Calculated properties

Ag2CdGeTeS3 [No. 8], (010) slab by r²SCAN+rVV10 (remark: on (010), S next to Cd, H to S) → barrier to splitting adsorbed H2S in the try's functional 0.25 eV, transition-state energy for splitting H2S in the try's functional -0.64 eV